Computed values

r²SCAN predicts that Ca11As4Se5 (space group P-1) has a bulk modulus B of 37 GPa. HSE predicts that Cd2AlTaO6 (space group R3) has a theoretical minimum direct energy gap of 4.68 eV. r²SCAN+rVV10 gives ScOF (space group R-3m) a D_calc of 4.13 g/cc, a decomposition energy (negative if stable) of 67 meV per atom and a cohesive energy (E_coh) of 6.71 eV/atom. r²SCAN gives TiSnF6 (space group Fm-3m) (substrate: MgO(001)) a lattice mismatch strain with the MgO(001) substrate at the best simple match of 1.3 %, a strain ε of the best symmetry-retaining coincidence lattice with MgO(001) of 1.3 %, an ε_misfit for the best simple lattice match to MgO(001) without symmetry breaking of 1.3 % and a smallest commensurate supercell area on MgO(001) with strain ≤ 2% of 35 Å². GGA-PBEsol gives Y17Zr20N40 (space group R-3m) a cell volume per atom of 13.2 Å^3/atom. HSE predicts that KBa3Sn2TaO10 (space group I4mm) has a theoretical minimum direct energy gap of 3.18 eV. r²SCAN gives HfZr2Au2N2 (space group R-3m) a shear modulus of 58 GPa and a Young's modulus (Y) of 157 GPa. r²SCAN gives Ir2Ga2Ge (space group P-4c2) a cell volume per atom of 15.6 Å^3/atom. r²SCAN predicts that ordered Ta1.5Nb0.5Ni (space group Fmm2) has a degree of current spin polarization (negative when minority-spin dominated) of 0.00 %, a minimum plasma energy ħω_p over all directions of 3.49 eV, a free-carrier plasma frequency along the direction where it is highest of 4.34 eV, a ρλ product of 10.8 10⁻¹⁶ Ω m², a resistivity × electron MFP, best axis of 8.9 10⁻¹⁶ Ω m² and a (ρλ)_max (worst axis) of 12.9 10⁻¹⁶ Ω m². r²SCAN, against HSE06's band edges gives nickel incorporated on the copper sublattice in K3CuTe2 (space group R-3c) a donor level below the CBM of 2.28 eV, a dopant acceptor ionization energy EA − EV of 2.47 eV and an ionisation energy of the defect's deepest level with respect to the closer band edge of 0.57 eV. r²SCAN predicts that Pt2NiAl (space group P4/mmm) has a bulk modulus B of 229 GPa. HSE06, as a correction to r²SCAN predicts that the (110) surface plane of Sc2HfO5 (space group Cmcm) (against: GaAs) has an E_vac − E_VBM (HSE06) of 7.32 eV and a HSE06 electron affinity of 0.72 eV. r²SCAN predicts that the (001) surface plane of Zr(TeO3)2 (space group P2_1) has an adsorption energy (E_ads) of H2O of -1.14 eV. r²SCAN predicts that CdAl2SiP4 (space group I-4) has an electronic part of the relative permittivity at the r²SCAN level of 8.37. r²SCAN+rVV10 gives Sr8Bi3SbTe2 (space group Pm) a formation energy from the elements of -1.31 eV/atom. r²SCAN with independent particles and HSE06's gap, where absorption reaches 1 per μm predicts that CaAl2ThO6 (space group Pmn21) (gap: HSE06, wavelength: 193, thickness: 500) (remark: by direct transitions alone, 0.02 eV above the indirect gap) has a photon energy at which the absorption coefficient reaches 1 μm⁻¹ of 6.88 eV. r²SCAN+rVV10 gives Be5Sb2Te4 (space group C2221) a theoretical E_gap of 1.50 eV. HSE predicts that Mg3In2Si3O12 (space group P21/c) has a theoretical minimum direct energy gap of 5.36 eV. r²SCAN predicts that a neutral oxygen monovacancy in AgWO3 (space group Pm-3m) (O-rich conditions) has a formation energy E_f of 4.84 eV. r²SCAN+rVV10 gives CuNbW2Se6 (space group P6_3/mcm) a formation energy from the elements of -0.61 eV/atom. r²SCAN gives Ti9Si5Te2 (space group P2_1/c) a formation energy from the elements of -0.79 eV/atom. Experiment gives Li2BaGeS4 (I-42m) a band gap of 3.66 eV (tetragonal). HSE gives Li2BaGeS4 (space group I-42m) a theoretical minimum direct energy gap of 3.25 eV. r²SCAN gives the (010) surface of Mg4InGa7Te16 (space group P1) a specific surface energy of 0.42 J/m^2. r²SCAN predicts that TlHf2S4 (space group P2/c) has a formation energy from the elements of -1.56 eV/atom. r²SCANh predicts that AgMg23Cd7InO32 (space group Cm) has a theoretical E_gap of 2.01 eV. r²SCAN+rVV10 gives K16Cd8Te15 (space group C2) a shear modulus of 7 GPa and a Young's modulus (Y) of 18 GPa. r²SCAN+rVV10 predicts that CsHf8N10 (space group R3m) has an elongation of the crystal's equilibrium form of 1, an ECS flatness of 4.6, a relative area of the most exposed facet family in the Wulff construction of 72 %, an average surface energy of the equilibrium crystal shape of 0.87 J/m^2, an energy of formation of a 5 nm nanocrystal of -1.673 eV/atom and a sphericity (Wulff construction) of 0.62. HSE predicts that ordered Ge0.5Si0.5O2 (space group I4_1md) has a theoretical minimum direct energy gap of 5.35 eV, a D_calc of 5.36 g/cc and a decomposition energy (negative if stable) of 114 meV per atom. r²SCAN gives the (11-20) surface of RbNa2LiSc4O8 (space group R3m) an E_vac − E_CBM (semilocal DFT) of 0.63 eV and an ionization energy (IE) calculated with a semilocal XC functional of 3.61 eV. r²SCAN gives the (110) surface of Fe4Co5 (space group I4/mmm) a workfunction of 4.86 eV. r²SCAN+U gives LiV7O16 (space group Pm) a cell volume per atom of 11.4 Å^3/atom. r²SCAN gives TiNi14Si (space group Amm2) (remark: the magnetic order is undecided) a net magnetic moment μ of 0.00 μ_B/atom.